Simulation summary

compound, space group, system, functional, remark, result
NbP (110) surface, #109, film thickness 5.9 Å, DFT (PBEsol), -, surface energy γ 2.49 J m-2
WMnAs, #129, -, MACE-MPA-0 (machine-learned potential), -, lowest optical-branch frequency at the BZ center (negative for an imaginary mode) 44.10 cm⁻¹
Ni2SiGe (010) surface, #26, film thickness 11.3 Å, DFT (PBEsol), -, N(E) within ~0.2 eV of EF 0.517 states/eV per atom
perovskite LuCrO3 (100) surface, -, film thickness 8.2 Å, DFT (PBEsol), not the ground state, magnetic moment 0.60 μB per atom